Computed values

Within a hydrogen-like model (on r²SCAN+rVV10's band mass), a copper vacancy in Cu3Sr2LiSe4 (space group P2_1/m, no. 11) (remark: a hydrogen-like estimate) is found to have an EA − EV of 0.04 eV and a distance of the deepest charge transition level from the closer band edge of 0.04 eV.
Within r²SCAN+rVV10, against HSE06's band edges, substitutional indium on the tin site in SnThSe3 (space group Pnma, no. 62) is found to have an EA − EV of 0.91 eV and a distance of the deepest charge transition level from the closer band edge of 0.91 eV.
Substitutional scandium on the silicon site in 3C-silicon carbide (space group F-43m, no. 216) was studied in r²SCAN, against HSE06's band edges, where its EA − EV equals 0.73 eV and its distance of the deepest charge transition level from the closer band edge equals 0.73 eV.
Within r²SCAN, against HSE06's band edges, Nb on W's site in Bi3Rh3W5O24 (space group P1) is found to have an EA − EV of 0.51 eV and a distance of the deepest charge transition level from the closer band edge of 0.51 eV.
Substitutional zirconium on the niobium site in ordered Cs0.5Rb0.5NbN2 (space group Pbca, no. 61) was studied in a hydrogen-like model (on r²SCAN's band mass) (remark: a hydrogen-like estimate), where its EA − EV equals 0.05 eV and its distance of the deepest charge transition level from the closer band edge equals 0.05 eV.
A silver vacancy in chalcopyrite silver aluminum sulfide was studied in r²SCAN, against HSE06's band edges, where its EA − EV equals 0.47 eV and its distance of the deepest charge transition level from the closer band edge equals 0.47 eV.
Substitutional antimony on the tellurium site in Sr8CN2Te7 (space group R-3m, no. 166) was studied in r²SCAN+rVV10, against HSE06's band edges, where its EA − EV equals 1.02 eV and its distance of the deepest charge transition level from the closer band edge equals 1.02 eV.
Substitutional zirconium on the niobium site in Nb4TlRb3N8 (space group P2_12_12_1, no. 19) was studied in r²SCAN, against HSE06's band edges, where its EA − EV equals 0.32 eV, its distance of the deepest charge transition level from the closer band edge equals 0.32 eV and its classical capture barrier equals 2.16 eV.
Within r²SCAN+rVV10, against HSE06's band edges, substitutional phosphorus on the sulfur site in fangite (Tl3AsS4) is found to have an EA − EV of 1.08 eV and a distance of the deepest charge transition level from the closer band edge of 1.08 eV.
Within r²SCAN, against HSE06's band edges, substitutional phosphorus on the sulfur site in copper zinc silicon sulfide (space group Pnma, no. 62) is found to have an EA − EV of 0.51 eV, a distance of the deepest charge transition level from the closer band edge of 0.51 eV, a defect PL peak position of 1.89 eV and a classical capture barrier of 6.28 eV.
Within r²SCAN, against HSE06's band edges, substitutional potassium on the lead site in Zr3PtPb4O12 (space group R3c, no. 161) is found to have an EA − EV of 0.49 eV and a distance of the deepest charge transition level from the closer band edge of 0.49 eV.